Computed values

According to rev-vdW-DF2, an ordered monolayer of the alkene C12H7F17 (Ge-H* + R-CH=CH2 → Ge-CH2CH2R*, R = 1H,1H,2H,2H-perfluorodecyl) on H-terminated Ge(111) (one H per surface Ge atom) (surface density 3.61 molecules per nm², 2 in each cell) (remark: not checked against measurements) has a monolayer formation energy per molecule from the uncoated substrate and the vapor (negative values favorable) of -1.91 eV and an areal reaction energy ΔE/A (uncoated surface and gas as reference, ΔE < 0 favorable) of -6.9 eV/nm². According to BEEF-vdW on rev-vdW-DF2 geometries, an ordered monolayer of the carboxylic acid C7HF5O2 (R-COOH → RCOO* + ½ H2, R = pentafluorophenyl) on clean Al(111) single-crystal surface (surface density 4.15 molecules per nm², 2 in each cell) (remark: not checked against measurements; a thicker slab binds a little more weakly) has a monolayer formation energy per molecule from the uncoated substrate and the vapor (negative values favorable) of -2.14 eV.